Q: What does r²SCAN+rVV10 give for a gain peak (mostly the scissor of PH2 bonded to Si) in the infrared difference spectrum (after less before, reacting groups only, field normal to the surface, 20 cm-1 line width) of the step PH3(g) → PH2* + H* (at the two atoms of one dimer (bare Si and bare Ge)) on silicon (001) (clean, 2x1 reconstruction) (2.4 nm² cell) (remark: not checked against measurements; the product may have lower forms)?
A: The infrared intensity gained (per cell, as that of one line of the same height) is 2.1 km/mol.

Task: estimate the r²SCAN+rVV10 result for a gain peak (mostly the C-H stretch of CH3 bonded to N) in the infrared difference spectrum (after less before, reacting groups only, field normal to the surface, 20 cm-1 line width) of the step La-O-H* + Hf(NMe2)4 → La-O-Hf(NMe2)3* + HNMe2 (earlier: LaCp3 binds at O-H and loses Cp as CpH, then H2O replaces the grafted group's Cp with OH, releasing CpH (twice)) on α-cristobalite SiO2(101) with 4.9 single silanols per nm² (1.6 nm² cell) (remark: not checked against measurements; other bonds also changed, which the equation doesn't show; the product may have lower forms).
Answer: infrared intensity gained (per cell, as that of one line of the same height) 89 km/mol

Task: estimate the r²SCAN+rVV10 result for a gain peak (mostly the antisymmetric N-H stretch of weakly hydrogen-bonded NH2 bonded to Hf and Si; the lower in wavenumber of 2 such) in the infrared difference spectrum (after less before, reacting groups only, field normal to the surface, 20 cm-1 line width) of the step N-HfCl2(NH2)* + NH3 → N-HfCl(NH2)2* + HCl (earlier: HfCl4 binds at N-H and loses Cl as HCl, then NH3 replaces the grafted group's Cl with NH2, releasing HCl) on (0001)-oriented β-Si3N4 with 6.0 NH2 and 6.0 NH surface species per nm² (1.5 nm² cell) (remark: not checked against measurements; the product may have lower forms).
Answer: infrared intensity gained (per cell, as that of one line of the same height) 5.4 km/mol